DFT results

With BLYP, we obtain for VW4N5 [I4/m, No. 87] (at 3 gigapascals) a spin polarisation of the electronic states near the Fermi level of 56.02 %.

Calculations on VWS2Se2 [P-6m2, No. 187] with LDA yield a spin polarisation of the electronic states near the Fermi level of -5.35 %.

Calculations on KLaRu2O6 [P4/mmm] (+2.25% shear strain between [100] and [001]) with GGA-PBE (remark: doubtful) yield a spin polarisation of the electronic states near the Fermi level of 12.77 % and a maximum local spin moment of 0.338 Bohr magnetons.

Calculations on Ru2LaLiO6 [P4/mmm, No. 123] (at 20 gigapascals) with SCAN (remark: doubtful) yield a spin polarisation of the electronic states near the Fermi level of -44.21 % and a maximum local spin moment of 1.362 Bohr magnetons.

Calculations on Co3Cd2O5 [I-4m2, No. 119] with GGA-PBEsol (remark: doubtful) yield a spin polarisation of the electronic states near the Fermi level of -50.06 %.

With vdW-DF, we obtain for FeLi2O3 [C2/m, No. 12] (ε_biax = -2% in the (001) plane) (remark: doubtful: the average over energy may be far from the value at the Fermi level itself, and can even change the other way) a spin polarisation of the electronic states near the Fermi level of -99.86 %.

With GGA-PBEsol, we obtain for ReNiSr2O6 [Fm-3m, No. 225] a spin polarisation of the electronic states near the Fermi level of 47.65 %.

With PBE+D3(BJ), we obtain for ReMo2WS8 [P3m1, No. 156] (ε_biax = +1% in the (0001) plane) a spin polarisation of the electronic states near the Fermi level of 18.60 %, a maximum local spin moment of 0.408 Bohr magnetons, an elastic strain energy of 1.523 meV atom⁻¹ and a mean biaxial stress (tension positive) of 1.936 GPa.

Measurements on unstrained FeLiO2 (tetragonal, I41/amd) find an ordered moment of 4.5 μB (for Fe, 77 K). With GGA-PBE, we obtain for FeLiO2 [P63mc, No. 186] (ε_biax = +1.5% in the (0001) plane) (remark: not the ground state) a spin polarisation of the electronic states near the Fermi level of 7.49 %, a maximum local spin moment of 3.914 Bohr magnetons, an elastic strain energy of 2.976 meV atom⁻¹ and a mean biaxial stress (tension positive) of 4.046 GPa.

With GGA-PBE, we obtain for Al4CoRhMo2 [R-3m, No. 166] (at 12 gigapascals) (remark: doubtful) a spin polarisation of the electronic states near the Fermi level of -55.99 %.

With GGA-PBEsol, we obtain for RuSnPb2O6 [P4/mmm, No. 123] a spin polarisation of the electronic states near the Fermi level of 10.79 %.

With GGA-PBE, we obtain for RuPbO3 [R3m, No. 160] (remark: not the ground state) a spin polarisation of the electronic states near the Fermi level of -14.24 % and a maximum local spin moment of 1.227 Bohr magnetons.

Calculations on CrNb3N4 [R-3m] with GGA-PBE yield a spin polarisation of the electronic states near the Fermi level of 1.56 % and a maximum local spin moment of 2.344 Bohr magnetons.

Calculations on Ni5CoFe6 [P4/mmm, No. 123] with GGA-PBEsol yield a spin polarisation of the electronic states near the Fermi level of -28.61 % and a maximum local spin moment of 2.565 Bohr magnetons.

With GGA-PBE, we obtain for La2CoAlO6 [P4/mmm] (remark: doubtful: the k-mesh, or the interpolation on it, may be too coarse) a spin polarisation of the electronic states near the Fermi level of -30.30 % and a maximum local spin moment of 0.201 Bohr magnetons.

Calculations on SrBaRu2O6 [Fm-3m] (at 8 GPa) with r²SCAN yield a spin polarisation of the electronic states near the Fermi level of -57.24 % and a maximum local spin moment of 1.418 Bohr magnetons.